{"formula": "Sc2In3AlN6", "sg": "P31m", "case": "As substituting for N (next to 3 In and 1 Sc), 1 in 18", "xc": "r²SCAN", "substitution energy E_sub [eV]": 2.05}
{"formula": "MgMoN2", "sg": "P63/mmc", "case": "Ge substituting for Mg, 1 in 8", "xc": "r²SCAN+D3(BJ)", "substitution energy E_sub [eV]": 5.02}
{"formula": "cubic Laves phase Cr2Ti", "case": "Mn atom occupying a Cr lattice site, 1 in 16", "xc": "r²SCAN", "substitution energy E_sub [eV]": -0.30}
{"formula": "GaCu3Sr4", "sg": "Pmm2", "case": "Pt atom occupying a Cu lattice site (site 2 of 3), 1 in 12", "xc": "GGA-PBEsol", "substitution energy E_sub [eV]": -1.81}
{"formula": "Sc4Ag2CuAl", "sg": "R-3m", "case": "Au substituting for Ag, 1 in 8", "xc": "GGA-PBEsol", "substitution energy E_sub [eV]": -1.11}
{"formula": "BaHBr2", "sg": "P2/m", "case": "Sr atom occupying a Ba lattice site (10-fold site), 1 in 8", "xc": "r²SCAN", "substitution energy E_sub [eV]": 0.47}
{"formula": "AlGaScN3", "sg": "Cmc21", "case": "Y atom occupying a Sc lattice site, 1 in 4", "xc": "r²SCAN", "substitution energy E_sub [eV]": 0.84}
{"formula": "Sn3Ag5Au3Pd", "sg": "P3m1", "case": "Pt atom occupying a Pd lattice site, 1 in 4", "xc": "GGA-PBEsol", "substitution energy E_sub [eV]": 0.23}